DFT results

- a free-standing (010) film of 8 cation layers cut from polar orthorhombic (Pca21) ZrO2, polar axis c, with 2 H2O taken up on each face per 27 Å² cell: one-shot HSE06 on r2SCAN+rVV10 orbitals and geometries (remark: not checked against measurements; sensitive to the arrangement of H; the k-mesh can miss a band edge) mean electron affinity χ of the two faces, referenced to the bulk conduction band minimum 2.33 eV
- vacuum-separated HfO2 (-101) slab containing 8 cation layers and constructed from the monoclinic structure (space group P21/c), under +3% biaxial strain, clean surfaces: r2SCAN+rVV10 (remark: not checked against measurements; the k-mesh can miss a band edge) mean electron affinity χ of the two faces, referenced to the bulk conduction band minimum 1.98 eV